[GGA-PBEsol] rhombohedral SrGeBr (R-3m, No. 166) (remark: doubtful: it relaxed to a cell whose proportions differ from the given one's by over 8%): elastic constant C11 = 43.29 GPa, elastic constant C12 = 17.28 GPa, elastic constant C13 = -0.34 GPa, elastic constant C33 = -1.31 GPa, elastic constant C44 = -0.04 GPa
[SevenNet-0 (machine-learned potential)] rhombohedral strontium hexafluorotitanate (SrTiF6) (R-3m, No. 166): elastic constant C11 = 67.69 GPa, elastic constant C12 = 65.49 GPa, elastic constant C13 = 35.72 GPa, elastic constant C33 = 111.6 GPa, elastic constant C44 = 11.69 GPa
[PET-MAD-S 1.6+D3(BJ) (machine-learned potential)] tetragonal NaCl2F (P4/mmm, No. 123) (remark: doubtful: the cell is unstable against strain in DFT): elastic constant C11 = 68.52 GPa, elastic constant C12 = 3.93 GPa, elastic constant C13 = 4.32 GPa, elastic constant C33 = 115.6 GPa, elastic constant C44 = -5.67 GPa
[PET-OMAD-S (machine-learned potential)] NbPt2 (I4/mmm): elastic constant C11 = 268.6 GPa, elastic constant C12 = 274.2 GPa, elastic constant C13 = 159.5 GPa, elastic constant C33 = 448.8 GPa, elastic constant C44 = 94.69 GPa
[GGA-PBEsol] tetragonal BaAu5Zn (I-4m2, No. 119): elastic constant C11 = 110.4 GPa, elastic constant C12 = 115.7 GPa, elastic constant C13 = 76.91 GPa, elastic constant C33 = 172.3 GPa, elastic constant C44 = 22.19 GPa
[SevenNet-0 (machine-learned potential)] rhombohedral cesium hexafluoroiodate(V) (CsIF6) (R-3m, No. 166): elastic constant C11 = 9.15 GPa, elastic constant C12 = 4.70 GPa, elastic constant C13 = 1.68 GPa, elastic constant C33 = 8.83 GPa, elastic constant C44 = -0.10 GPa
[GGA-PBEsol] tetragonal HfMoNiSi2 (I-4m2, No. 119) (remark: doubtful: the cell is unstable against strain in DFT): elastic constant C11 = 162.6 GPa, elastic constant C12 = 199.5 GPa, elastic constant C13 = 165.8 GPa, elastic constant C33 = 286.7 GPa, elastic constant C44 = 64.41 GPa
[PET-OMAD-S (machine-learned potential)] SrZn2In (F-43m): elastic constant C11 = 51.31 GPa, elastic constant C12 = 37.08 GPa, elastic constant C44 = -8.85 GPa
[SevenNet-l3i5 (machine-learned potential)] tetragonal Cu2InAuSn2 (P-4m2, No. 115): elastic constant C11 = 76.38 GPa, elastic constant C12 = 55.27 GPa, elastic constant C13 = 57.40 GPa, elastic constant C33 = 86.59 GPa, elastic constant C44 = -25.66 GPa
[GGA-PBEsol] rhombohedral Rb2ScInBr6 (R-3, No. 148): elastic constant C11 = 27.50 GPa, elastic constant C12 = 17.17 GPa, elastic constant C13 = 10.97 GPa, elastic constant C33 = 15.06 GPa, elastic constant C44 = 2.63 GPa, highest zone-centre vibration of the computed cell = 221.8 cm⁻¹
[PET-OMat-S (machine-learned potential)] AgCu3In2 (P3m1): elastic constant C11 = 98.54 GPa, elastic constant C12 = 111.1 GPa, elastic constant C13 = 14.82 GPa, elastic constant C33 = 185.1 GPa, elastic constant C44 = 22.50 GPa
[GGA-PBEsol] PbSnZn2Te4 (I-4) (remark: doubtful: the cell is unstable against strain in DFT): elastic constant C11 = 54.76 GPa, elastic constant C12 = 40.61 GPa, elastic constant C13 = 31.80 GPa, elastic constant C33 = 23.30 GPa, elastic constant C44 = 3.54 GPa
[HSE] cubic Ra2ZnSeO6 (Fm-3m, No. 225) (remark: doubtful: the cell is unstable against strain in DFT): elastic constant C11 = 94.55 GPa, elastic constant C12 = 139.6 GPa, elastic constant C44 = 96.73 GPa
[PET-MAD-S 1.6 (machine-learned potential)] ZrCu5Sb (P4/mmm) (remark: doubtful: it relaxed to a cell whose proportions differ from the given one's by over 8%): elastic constant C11 = 96.15 GPa, elastic constant C12 = 116.1 GPa, elastic constant C13 = 91.98 GPa, elastic constant C33 = 140.0 GPa, elastic constant C44 = 12.14 GPa
[GGA-PBEsol] CsInRuH6 (P312): elastic constant C11 = 87.87 GPa, elastic constant C12 = 47.42 GPa, elastic constant C13 = 10.08 GPa, elastic constant C33 = 59.48 GPa, elastic constant C44 = -3.44 GPa
[r²SCAN] K4IClBr2 (I-4): elastic constant C11 = 11.25 GPa, elastic constant C12 = 10.07 GPa, elastic constant C13 = 9.66 GPa, elastic constant C33 = 8.12 GPa, elastic constant C44 = 1.79 GPa